crystal, space group, theory, formation energy [eV atom⁻¹]
Fe1 Ru1 Ta1 Tl1, F-43m, DFT-HSE06, 0.3